DFT results

DFT (r2SCAN) predicts that ZnSc9N10 in #83 has a mean Sc 2p3/2 core-level shift due to screening of 1.51 eV.